DFT results

1. MgB$_{50}$C$_{2}$ in P$\bar{4}$, #81: DFT-r2SCAN formation energy ΔE$_{cp}$ relative to the most competing phases 10 meV per atom
2. BaY$_{2}$Te$_{4}$ in C2/m, #12: r2SCAN+rVV10 bulk modulus B 28 GPa
3. La$_{2}$BiCoTiN$_{3}$ in P4/nmm, #129: DFT-PBEsol heat of formation -1.20 eV/atom
4. Co3Cu5 in P4/mmm: DFT-PBEsol mass per unit volume 9.35 g/cm^3, formation energy ΔE$_{cp}$ relative to the most competing phases 55 meV per atom, DOS(E$_{F}$) 0.81 per eV per atom